formula	space group	system	method	remark	result
triclinic Mg$_{4}$SiGe$_{3}$N$_{8}$	P1, No. 1	-	GGA-PBEsol	-	longitudinal speed of sound in a polycrystal 8.225 km/s; transverse speed of sound in a polycrystal 4.636 km/s; elastic Debye temperature 680.3 K
tetragonal SnCdAg$_{2}$Te$_{4}$	I$\bar{4}$2m, No. 121	-	PET-MAD-S 1.6+D3(BJ) (machine-learned potential)	-	formation energy -0.2 eV/atom
monoclinic GaCsTe$_{2}$	C2/c, No. 15	-	HSE	doubtful: it includes the strain energy of another functional's geometry	formation energy -0.9 eV/atom
Na2ThAs2	P-3m1	-1.2% biaxial strain in the (11-20) plane	HSE	-	lowest optical phonon at the zone centre (negative if imaginary) 101.4 cm⁻¹
tetragonal niobium arsenide	I4$_{1}$md, No. 109	-1.2% isotropic strain within the (100) plane	HISS+SOC	-	energy relative to the unstrained cell 5.174 meV/atom; mean in-plane stress, positive in tension -3.974 GPa
trigonal WNbSiC$_{3}$	P3m1, No. 156	+1.6% isotropic strain within the (10$\bar{1}$0) plane	r²SCAN	-	lowest optical phonon at the zone centre (negative if imaginary) 89.61 cm⁻¹
LuScCu2O2S2	P4mm	-	PBEsol+U+D3(BJ)-ATM	-	hole mass (harmonic mean over directions) 0.595 m_e; shear modulus (Hill average) 37.57 GPa; Young's modulus (Hill average) 101.5 GPa; elastic constant C11 227.0 GPa; elastic constant C12 74.05 GPa
tetragonal NaClF	I4/mmm, No. 139	-	PBEsol+D3(BJ)	-	volume 16 Å³/atom
orthorhombic V$_{2}$ZrC$_{2}$	Immm, No. 71	keeping the TiV$_{2}$C$_{2}$ lattice	r²SCAN	-	lowest optical phonon at the zone centre (negative if imaginary) 193.4 cm⁻¹
orthorhombic ZnCd$_{2}$Mg$_{2}$S$_{5}$	Imm2, No. 44	-	r²SCAN	-	electron effective mass 0.22 m_e
hexagonal AlTa$_{2}$ZrC$_{2}$	P6$_{3}$/mmc, No. 194	-	PET-OMAD-S (machine-learned potential)	without LO-TO splitting	highest zone-center phonon 614 cm-1
Co2PtPdSi2	P4mm	+1.5% uniaxial strain along [110]	r²SCAN	-	calculated band gap 0.0 eV